Computed values

## Co2Ge2Ho (I4/mmm)
r2SCAN meta-GGA results
colour CIELAB (L*): 71
colour CIELAB (a*): 3
colour CIELAB (b*): -1
colour CIELAB (C*): 3

## V$_3$Co$_5$ (Cmmm, No. 65)
r2SCAN meta-GGA results
formation energy: 0.0 eV per atom

## Fe2Ti3Sn(PO4)6 (P1)
r2SCAN+U results
electrons per atom (filled shells, Fe 3d): 6.1
band centre from the valence band top (filled shells, Fe 3d): -4.83 eV
electrons per atom (filled shells, Ti 3d): 2.0
band centre from the valence band top (filled shells, Ti 3d): -4.67 eV
electrons per atom (filled shells, Sn 5s): 0.6
band centre from the valence band top (filled shells, Sn 5s): -11.14 eV

## RbCr$_2$PaO$_8$ (C2/m, No. 12)
r2SCAN meta-GGA results
volume: 19 Å³ per atom